* amorphous InZnO_x (In/Zn = 1/1), O atom (bonded to 1 In and 3 Zn; 3.00 Å from the defect) at an O vacancy holding two H (charge +2; as one H on metal and a hydroxyl; the missing O was bonded to 3 In; nearest metals In at 1.9 Å, In at 2.3 Å, In at 2.7 Å, Zn at 3.3 Å and Zn at 3.4 Å): LAK on r2SCAN geometries (remark: such values missed their lab check; a learned potential made the glass; includes a lasting rearrangement of the glass) quadrupole coupling C_Q of ¹⁷O -2.01 MHz
* V interstitial in a-Ni50Ta50, relaxed from the largest voids, site-averaged: PBEsol on r2SCAN geometries (remark: the same calculation in r2SCAN missed its lab check; a learned potential made the glass; single hops understate the barrier to diffusion) barrier of the easiest single hop 1.22 eV
* amorphous InGaO_x (In/Ga = 1/2), H atom (neighbours Ga at 1.58 Å (which has 3 O), Ga at 2.13 Å (3 O); nearest O at 2.58 and 2.76 Å) at an O vacancy holding one H (charge 0; as H on metal; the missing O was bonded to 1 In and 2 Ga; nearest metals Ga at 1.8 Å, Ga at 1.9 Å, In at 2.5 Å, In at 3.3 Å and Ga at 3.4 Å): HSE06 on r2SCAN geometries (remark: not checked against measurements; a learned potential made the glass; this form is never the stable one in HSE06) isotropic ¹H hyperfine coupling 54.7 MHz, principal ¹H hyperfine value (smallest in size) 45.1 MHz, principal ¹H hyperfine value (middle in size) 45.7 MHz, principal ¹H hyperfine value (largest in size) 73.5 MHz
* Ir(111), with a quarter layer of O in fcc hollows (2×2), C atom (in C7H9; bonded to 2 H and 2 C) of the adsorbed product of the step Ru(EtCp)2 → Ru(EtCp)* + EtCp*, coverage 0.98 per nm²: r2SCAN ΔSCF on r2SCAN+rVV10 geometries (remark: not checked against measurements; the product may have lower forms) core-level C 1s binding-energy shift (relative to C bonded to 2 H and 2 C in gaseous Ru(EtCp)2, after adding the adsorbate-free surface's work function) -0.09 eV, initial-state part of the C 1s shift (relative to C bonded to 2 H and 2 C in gaseous Ru(EtCp)2, after adding the adsorbate-free surface's work function) 1.76 eV, final-state (screening) part of the C 1s shift (relative to C bonded to 2 H and 2 C in gaseous Ru(EtCp)2, after adding the adsorbate-free surface's work function) -1.85 eV
* inward diffusion of O at the Rh(111) surface, the most weakly bound atom of an adsorbed layer of 14.2 O atoms/nm² (8 per cell), with the others left on the surface, from its most stable site up to 2.15 Å deep to that 2.15 to 4.3 Å deep: rev-vdW-DF2 + harmonic transition-state theory (remark: not checked against measurements) log10 of the rate constant in s⁻¹ (200 °C) -5.1, log10 of the rate constant in s⁻¹ (300 °C) -1.9, log10 of the rate constant in s⁻¹ (400 °C) 0.3
* interstitial H atom in the vicinity of the a-La2O3/a-SiO2 interface, 1.6 Å from interface 2 in a-La2O3, coordinated by 1 La and 1 O in the +1 charge state and by 4 La in the -1 charge state: DFT-HSE06 (remark: one site in one model; a metastable level; the H stays a proton, with its electrons on the stack's own atoms; this method missed its lab check) transition level above valence band of amorphous La2O3 (+1/0) 4.18 eV, transition level below conduction band of amorphous La2O3 (+1/0) 0.55 eV, transition level above valence band of amorphous SiO2 (+1/0) 6.31 eV, transition level below conduction band of amorphous SiO2 (+1/0) 1.16 eV
* gaseous C19H46N3SbSi3 (SMILES CC(C)(C)[N]1[Sb]2[N](C(C)(C)C)[Si](C)(C)C([Si]1(C)C)[Si](C)(C)[N]2C(C)(C)C), corresponding to the crystal of space group P21/c with a primitive cell of 4 formula units: rev-vdW-DF2 dipole moment 1.44 D, mean Sb-N bond length 2.092 Å, mean Si-N bond length 1.750 Å, mean Si-C bond length 1.892 Å
* amorphous InZnO_x (In/Zn = 1/3), Zn atom (bonded to 3 O; to 4 O without the defect; 1.82 Å from the defect) at an O vacancy with one H 2.4 Å away (charge -1; as H on metal; the missing O was bonded to 1 In and 3 Zn; the metals nearest to the vacant site are In at 1.7 Å, Zn at 1.8 Å, Zn at 2.0 Å, Zn at 2.3 Å and In at 3.3 Å): HSE06 on r2SCAN geometries (remark: such values missed their lab check; a learned potential made the glass; it may ionize in a larger cell; metals trap two of the electrons, and in HSE06 such forms are almost never as stable as charge +1) quadrupole coupling C_Q of ⁶⁷Zn 14.7 MHz
* bare MgO(100) surface, surface O atom (bonded to 4 Mg, and to Al of the adsorbate; 0.3 Å above the adsorbate-free surface's top heavy atom) beside the adsorbed product of the step AlMe3 → AlMe2* + Me*, adsorption density 0.71 nm⁻²: HSE06 ΔSCF on r2SCAN+rVV10 geometries (remark: its lab check passed, but had no case like this; the product may have lower forms) core-level O 1s binding energy (from the vacuum level of the adsorbate-free surface, calibrated to one measured line) 534.29 eV, core-level O 1s binding-energy shift (relative to the substrate's own line) 0.60 eV
* reaction of F⁻ with SiF3-CF3 in water that breaks the Si-C bond (cluster model of an as-made or post-plasma low-k film), associative pathway, 3 additional explicit waters, etchant concentration 1 mol/L: r2SCAN-D4/SMD//B3LYP-D4 (remark: this method missed its lab check; no saddle was found, so a constrained structure stands in for it) Gibbs energy of the first transition state relative to the separated reactants (Si-F forms, 25 °C) 28.0 kJ/mol
* reaction Ni(PF3)* → Ni* + PF3* on Al-terminated Ni2Al3(10-11): harmonic transition-state theory on optB88-vdW//rev-vdW-DF2 (remark: the same calculation in rev-vdW-DF2 missed its lab check on barriers; the barrier may be too low, as DFT didn't follow the whole path; an earlier saddle may be higher) log10 of the forward rate constant in s⁻¹ (200 °C) 3.7, log10 of the forward rate constant in s⁻¹ (300 °C) 5.3, log10 of the forward rate constant in s⁻¹ (400 °C) 6.5
* AlN (wurtzite), Ca content 8.33% and Hf content 8.33% of cation sites, (0001) film under -3% biaxial strain, one quasirandom Al40Ca4Hf4N48 supercell, lowest of the unconstrained polarization-reversal paths found, 48 f.u. reversed: DFT (LDA) (remark: not checked against measurements) switching barrier 89.7 meV per formula unit
* clean (110) face of GaSb, reaction NH3(g) → NH2* + H* (dissociative adsorption; NH2 goes to the Ga atom and H to the Sb atom) at two bonded surface atoms (bare Ga and bare Sb), slab model with a 1.58 nm² lateral cell: r2SCAN+rVV10 length of the new N-Ga bond in the product 1.83 Å, length of the new H-Sb bond in the product 1.75 Å
* Ga_Si near the interface of the Si3N4-capped polar faces of GaN, depth 5.6 Å in a-Si3N4 from interface 1 with the Ga face (0001) of GaN, site with 4 N neighbours: DFT-r2SCAN (remark: one site in one model; includes a wider rearrangement of the stack; involves a charge at which the stack's own anions bond to each other; its depth differs with its charge; the same calculation in HSE06 missed its lab check) effective correlation energy U (charge 0) 0.10 eV
* bare hex-La2O3(0001), ordered monolayer of the alcohol C10H5F17O (R-OH → RO* + H*, R = 1H,1H,2H,2H-perfluorodecyl, H* on a surface anion), surface density 2.99 molecules per nm², 2 in each cell: optB88-vdW on rev-vdW-DF2 geometries (remark: this kind of calculation missed its lab check; such changes were mostly too negative; includes a rearrangement of the surface) change in work function on coating (the step in the vacuum level, with no band bending) -0.47 eV
* HfS2 [No. 164], 1T polytype, pulled in tension in the [2-1-10] direction, other stresses relaxed: r2SCAN+rVV10 lowest phonon frequency (over a small supercell's wavevectors without the translations, negative if imaginary, at 10% tensile strain) 1.34 THz, lowest phonon frequency (over a small supercell's wavevectors without the translations, negative if imaginary, at 12.5% tensile strain) 1.20 THz
* a Si vacancy with added 2 H near the interface of Si2N2O on Si(001), 3.5 Å into the Si from interface 1: DFT-r2SCAN (remark: one site in one model; a broken-symmetry spin state; an unsure charge correction; not checked against measurements) binding energy (positive if bound) relative to 2 separate atoms of interstitial H 8.4 Å into the Si (Fermi level at the VBM of Si) 4.89 eV, binding energy (positive if bound) relative to 2 separate atoms of interstitial H 8.4 Å into the Si (Fermi level at mid-gap of Si) 5.27 eV
* AlN (wurtzite), Zn content 8.33% and Zr content 8.33% of cation sites, uniform switching path through layered-hexagonal, (0001) film, ε_biax = +2%, one quasirandom Al40Zn4Zr4N48 cell: r2SCAN+rVV10 volume per cation site (at the transition state) 19.99 Å³, c/a ratio (at the transition state) 1.373, theoretical band gap (at the transition state) 2.21 eV
* gas-phase DEA of Pd(OH)(Me-amd) releasing the Me-amd⁻ anion and neutral Pd(OH), Me-amd: N,N'-dimethylacetamidinato: ωB97M-V//ωB97X-D3(BJ) (remark: not checked against measurements) thermochemical threshold energy at 0 K 0.88 eV
* the reaction 19/16 Mo5Si3(s) + MoCl5(g) → 37/16 Mo3Si(s) + 5/4 SiCl4(g): optB88-vdW//rev-vdW-DF2 (remark: this method missed its lab check, putting depositions too far uphill) electronic reaction energy -2.25 eV, reaction free energy with each gas at 1 bar (200 °C) -2.24 eV, reaction free energy with each gas at 1 bar (300 °C) -2.24 eV, reaction free energy with each gas at 1 bar (400 °C) -2.23 eV
* hydroxylated wurtzite ZnO(10-10), with 3.0 terminal OH, 3.0 bridging OH and 3.0 H2O per nm², surface O atom (bonded to Mo of the adsorbate; accepting an H bond from O; 2.0 Å above the adsorbate-free surface's top heavy atom) beside reacted MoF6 (turned into F6MoO (with O from the slab, on Zn)), coverage 0.75 per nm²: r2SCAN ΔSCF on r2SCAN+rVV10 geometries (remark: its lab check passed, but had no case like this; other products may be lower) initial-state part of the O 1s shift (relative to the substrate's own line) 0.91 eV
* surface reaction SiHCl3* → SiHCl2* + Cl* on the (111) face of NiSi with mixed Ni–Si termination and 1.9 preadsorbed OCH(CH3)CH2N(CH3)2 per nm², 1.54 nm² cell, dmap: 1-dimethylamino-2-propoxide: r2SCAN+rVV10//rev-vdW-DF2 (remark: not checked against measurements; the layer has a lower arrangement that the search missed) reaction energy (each species adsorbed separately) -1.74 eV
* heavily doped GaSb (F-43m) with 1.56% substitution of Sb by Ge ([Ge] = 2.7×10²⁰ cm⁻³), periodic supercell, dopant charge state q = 0, undoped r2SCAN+rVV10 cell parameters, site point group -43m: DFT-r2SCAN (remark: not checked against measurements) mean nearest-neighbor distance of Ge 2.454 Å, displacement of Ge from the lattice site 0.00 Å, mean nearest-neighbor distance of the replaced atom in the undoped host 2.643 Å
* Pca2₁ Hf0.5Zr0.5O2 with Al on 6.25% and P on 6.25% of the cation sites, unstressed, disorder represented by a single Hf14Zr14Al2P2O64 quasirandom cell: r2SCAN+rVV10 mean static permittivity (at fixed strain) 24.2, static permittivity along the long axis a (at fixed strain) 19.6, static permittivity along b (at fixed strain) 24.4, static permittivity along the polar axis c (at fixed strain) 28.7
* rock salt PbS, interstitial fluorine atom (F(i)): DFT-HSE06 distance from the F atom to its nearest neighbour, Pb (charge -1) 2.49 Å
* the gas-phase ligand exchange GaH2F + SiH4 → GaH3 + SiH3F: r2SCAN-D4//ωB97X-D3(BJ) (remark: not checked against measurements) reaction enthalpy at 298 K -18.7 kJ/mol
* AlN(10-10) (clean surface), reaction Si2H6(g) → SiH3* + SiH3* (dissociative adsorption; SiH3 goes to the N atom and SiH3 to the Al atom) at two bonded surface atoms (bare Al and bare N), simulation box cross-sectional area: 1.23 nm2: RPBE//r2SCAN+rVV10 (remark: r2SCAN+rVV10 missed its lab check on barriers; a higher saddle may lie on the way; other bonds change too) activation barrier (from the start of the path) 0.11 eV, transition-state energy (relative to the separated reactants) -0.99 eV, reverse barrier 0.71 eV
* GaN (wurtzite), Be content 16.7% and Si content 16.7% of cation sites, stress-free, one Ga32Be8Si8N48 SQS, homogeneous ferroelectric reversal along the path through the layered-hexagonal nonpolar reference: DFT-r2SCAN (remark: not checked against measurements) switching barrier 491.2 meV per formula unit, energy of the reversed state relative to the start, with the dopants left in place 0.2 meV per formula unit, spontaneous polarization (half the charge switched along c) 141.7 μC/cm²
* beta-Ga2O3 [C2/m], Ca on Ga's site next to Cl on O's site, charge +2, spin 1, on the Ga site with 4 O at a mean 1.84 Å and the O site with 3 Ga at a mean 1.91 Å, about C1 symmetry, nucleus: O with 2 Ga at 1.85 to 1.90 Å and 1 Ca at 2.15 Å, 3.83 Å from the atom with the most spin: DFT-HSE06 net p spin on the atom (in its PAW sphere) 0.373 electrons
* an adlayer of atomic P on Al/Ru-terminated RuAl(110), 1.01 nm² cell: optB88-vdW//rev-vdW-DF2 (remark: not checked against measurements; at best metastable in rev-vdW-DF2) mean formation energy per adsorbate (16.8 per nm², against PH3(g) and H2(g)) -0.71 eV
* amorphous In-Ga-Zn oxide (In:Ga:Zn = 3:2:1), O atom (neighbours In at 2.09 Å (which has 5 O), In at 2.17 Å (6 O), In at 2.28 Å (6 O), In at 2.42 Å (6 O)), defect-free, quenched sample 1, 1 eV broadening, energy scale calibrated to ZnO's measured peak: LAK with a full core hole on r2SCAN geometries (remark: not checked against measurements; a learned potential made the glass) peak cross-section of the O K-edge absorption (1st of 3 peaks) 1.07 Mb, peak cross-section of the O K-edge absorption (2nd of 3 peaks) 0.84 Mb, peak cross-section of the O K-edge absorption (3rd of 3 peaks) 0.36 Mb
* V_Ga near the interface of SiO2 with the (1-100) face of GaN, interface 2, 3.4 Å into GaN, 4×N coordination: HISS (remark: one site in one model; the same calculation in HSE06 missed its lab check) transition level above valence band of GaN (0/-1) 1.83 eV, transition level above valence band of GaN (-1/-2) 2.31 eV, transition level above valence band of GaN (-2/-3) 3.09 eV